Computed values

formula, space group, functional, result
Bi2CdBaK2, Pmc21, r2SCAN+rVV10, occupation n_3p per K atom 6.0; occupied K 3p band center relative to the valence band maximum -15.10 eV; occupation n_5p per Ba atom 6.0; occupied Ba 5p band center relative to the valence band maximum -13.57 eV; occupation n_4d per Cd atom 10; occupied Cd 4d band center relative to the valence band maximum -8.69 eV
AgZn8Ga2, C2/m, r2SCAN meta-GGA, occupation n_4p per Ga atom 3.4; DOS-weighted average of E − E_F over occupied Ga 4p states -3.57 eV
Ga16Co3Sc4, P4/mmm, r2SCAN meta-GGA, occupation n_4p per Ga atom 2.2; DOS-weighted average of E − E_F over occupied Ga 4p states -3.87 eV
MnMg2AsO6, P1, r2SCAN+U, occupation n_2p per O atom 5.2; occupied O 2p band center relative to the valence band maximum -3.14 eV
NbBa2N3, C2/c, r2SCAN meta-GGA, occupation n_5p per Ba atom 5.9; occupied Ba 5p band center relative to the valence band maximum -11.94 eV; occupation n_4d per Nb atom 3.3; occupied Nb 4d band center relative to the valence band maximum -2.51 eV; occupation n_2p per N atom 4.4; occupied N 2p band center relative to the valence band maximum -1.44 eV
Al2ZnAu4Sr, R-3m, r2SCAN meta-GGA, occupation n_5d per Au atom 9.7; DOS-weighted average of E − E_F over occupied Au 5d states -5.23 eV; occupation n_3d per Zn atom 10; DOS-weighted average of E − E_F over occupied Zn 3d states -8.08 eV; occupation n_3p per Al atom 2.7; DOS-weighted average of E − E_F over occupied Al 3p states -3.68 eV
Pd4Mg8Sr, I4/mmm, r2SCAN meta-GGA, occupation n_4d per Pd atom 9.6; DOS-weighted average of E − E_F over occupied Pd 4d states -3.10 eV
GaZn2Ti2, Cmmm, r2SCAN meta-GGA, occupation n_3d per Ti atom 3.1; DOS-weighted average of E − E_F over occupied Ti 3d states -1.38 eV; occupation n_3d per Zn atom 10; DOS-weighted average of E − E_F over occupied Zn 3d states -7.38 eV; occupation n_4s per Ga atom 1.1; DOS-weighted average of E − E_F over occupied Ga 4s states -6.94 eV
CrO2F2, P21/c, r2SCAN+rVV10, occupation n_3d per Cr atom 3.8; occupied Cr 3d band center relative to the valence band maximum -3.60 eV; occupation n_2p per O atom 4.3; occupied O 2p band center relative to the valence band maximum -1.96 eV; occupation n_2p per F atom 5.5; occupied F 2p band center relative to the valence band maximum -3.02 eV
K3ScTe3, C2/m, r2SCAN+rVV10, occupation n_3p per K atom 6.0; occupied K 3p band center relative to the valence band maximum -13.59 eV; occupation n_3d per Sc atom 1.7; occupation n_5s per Te atom 1.8; occupied Te 5s band center relative to the valence band maximum -9.48 eV; occupation n_5p per Te atom 5.0
MgLu2Ge2, P4/mbm, r2SCAN meta-GGA, occupation n_5d per Lu atom 2.4; DOS-weighted average of E − E_F over occupied Lu 5d states -2.52 eV; occupation n_4f per Lu atom 14; DOS-weighted average of E − E_F over occupied Lu 4f states -5.14 eV; occupation n_4s per Ge atom 1.3; DOS-weighted average of E − E_F over occupied Ge 4s states -9.09 eV
Au5Pt3La4, Pm, r2SCAN meta-GGA, occupation n_5d per La atom 2.1; DOS-weighted average of E − E_F over occupied La 5d states -3.02 eV; occupation n_4f per La atom 0.2; DOS-weighted average of E − E_F over occupied La 4f states -2.58 eV; occupation n_5d per Pt atom 9.0; DOS-weighted average of E − E_F over occupied Pt 5d states -3.14 eV